Calculated properties

1. wurtzite aluminum nitride (P63mc), aluminum vacancy, charge 0, spin 3/2, about C3v symmetry, nucleus: Al with 4 N at 1.87 to 1.89 Å, 1.88 Å from the atom with the most spin, mean of 3 alike: r2SCAN on HSE06 geometries (remark: the isotropic part lacks core polarization) isotropic ²⁷Al HFCC -7.45 MHz, ²⁷Al anisotropic hyperfine constant b (A∥ = a + 2b) 0.39 MHz
2. alpha-alumina (R-3c), aluminum-site germanium, charge 0, spin 1/2, about C3 symmetry, nucleus: Al with 6 O at 1.86 to 1.97 Å, 2.75 Å from the atom with the most spin: PBEsol on HSE06 geometries (remark: this charge is never the stable one; the isotropic part lacks core polarization) isotropic ²⁷Al HFCC -3.51 MHz, ²⁷Al anisotropic hyperfine constant b (A∥ = a + 2b) 0.56 MHz